compound	symmetry	system	method	remark	result
BaCaMgTe₃	Cmcm	(100) biaxial strain, ε = -1.5%	r2SCAN meta-GGA	-	theoretical bandgap 1.84 eV
HfAu₅Al₄	P4/mmm	-	HISS	-	density of states within about 0.2 eV of the Fermi energy 0.322 states/eV per atom
VO₂(R)	-	-	PET-OMat-S (machine-learned potential)	doubtful: it relaxed to a cell whose proportions differ from the given one's by over 8%	minimum optical phonon frequency ω_min at the Γ point (imaginary modes negative) 170.1 1/cm
InAl₂NAs₂	Imm2	(100) biaxial strain, ε = -2.25%	SOGGA	-	mean atomic volume 18.9 Å³ per atom
Sr2LuAsO6	C2/m	-	DFT (PBEsol)	without LO-TO splitting	ω_max(Γ) 768 1/cm
CoSn	Cmcm	-	HSE06 hybrid DFT	-	mean atomic volume 16.4 Å³ per atom
SrLi	P4/mmm	-	SCAN	-	density of states within about 0.4 eV of the Fermi energy 0.902 states/eV per atom
Sn2TiS3Se3	R3	-	rVV10	-	formation energy from the elements -0.63 eV per atom
ZrNiSi	P-62m	-	r2SCAN meta-GGA	-	density of states within about 0.2 eV of the Fermi energy 0.490 states/eV per atom
Pb3Zn2SeTe4	R3m	on the lattice of Hg3Zn2SeTe4	r2SCAN meta-GGA	-	minimum optical phonon frequency ω_min at the Γ point (imaginary modes negative) -35.66 1/cm
LuAgO₂	P6₃/mmc	-	r2SCAN meta-GGA	-	εs 10.3
LaScCu₂O₂Te₂	P4mm	-	BLYP+U	-	electron effective mass 0.89 m_e
Ga₄CO₄	Cmc2₁	-	DFT (PBEsol)	-	εs 7.8
Li₃SbTe₄	I-42m	-	HSE06 hybrid DFT	-	mean atomic volume 32.2 Å³ per atom
Au₂ZnSnTe₄	I-42m	-	DFT (PBEsol)	-	formation energy from the elements -0.11 eV per atom
ordered Ba₀.₈Ca₀.₂O	I4/m	-	HSEsol+SOC	-	directionally averaged hole effective mass (harmonic mean) 0.873 m_e
BaAuSn	P6₃/mmc	(11-20) biaxial strain, ε = +1.5%	HSE06 hybrid DFT	without LO-TO splitting	ω_max(Γ) 149 1/cm
PbB₂Se₃S	C2	-	DFT (PBEsol)	-	B0 47 GPa
TiNi2Ga	P4/mmm	-	AM05	-	density of states within about 0.2 eV of the Fermi energy 0.822 states/eV per atom; average vF 2.661 10⁵ m/s
SrEuAu₂P₂	Imm2	-	PET-OMat-S (machine-learned potential)	-	mean atomic volume 23.0 Å³ per atom
Pb₂AlTaO₆	Fm-3m	(001) biaxial strain, ε = -2%	WC	-	strain energy 10.01 meV per atom; average in-plane stress (tensile positive) -6.938 GPa
AgAu₂TeSe₃Br	Cm	-	SCAN	doubtful: it includes the strain energy of another functional's geometry	formation energy from the elements -0.06 eV per atom
ordered V₅In₀.₅Ga₀.₅	C2/m	-	HSE06 hybrid DFT	-	formation energy from the elements -0.10 eV per atom
KPbF₃	Pmmn	-	HSE06+BSE	-	binding energy of the lowest zero-momentum exciton 1.313 eV; first bright exciton energy EX 4.016 eV; refractive index at 589 nm including excitonic effects 1.814
LaPdGeP	P4/nmm	-	MACE-MPA-0 (machine-learned potential)	-	minimum optical phonon frequency ω_min at the Γ point (imaginary modes negative) 58.41 1/cm
Sn2Ge3Si3	Cm	-	r2SCAN meta-GGA	-	mean interatomic distance between germanium and its 4 nearest neighbouring atoms 2.490 Å; mean interatomic distance between tin and its 4 nearest neighbouring atoms 2.609 Å
La₂Al₃Ge	Pmm2	-	r2SCAN meta-GGA	-	formation energy from the elements -0.68 eV per atom
Zn3STe2	Imm2	-	HSE06 hybrid DFT	-	theoretical bandgap 2.07 eV
CsNaSe	P-6m2	cell parameters taken from CsNaS	HSE06 hybrid DFT	-	theoretical bandgap 2.80 eV
HfTiSi₂O₈	I-4m2	-	PBEsol+U	doubtful: it includes the strain energy of another functional's geometry	E_mix (ref. HfSiO₄ and TiSiO₄, both I41/amd) 11.79 meV per atom
Mo2PtCu	Pmm2	-	EAM (force field)	-	minimum optical phonon frequency ω_min at the Γ point (imaginary modes negative) 55.20 1/cm
La₃Y₃InGa₂Ge₃	C2	+3% biaxial strain parallel to (001), zero out-of-plane strain	PET-OMat-S (machine-learned potential)	without LO-TO splitting	ω_max(Γ) 168 1/cm